Calculated properties

| Compound | Case | Functional | Bond distance of the new Si-C bond in the product state [angstrom] |
|---|---|---|---|
| otherwise H-covered 4H-SiC(000-1) | reaction SiH2(g) → SiH2* (addition to dangling bonds; one Si atom bonds to the bare site) at a bare C atom, a neighbouring C bears H, 0.98 nm² cell | r2SCAN+rVV10 | 1.86 |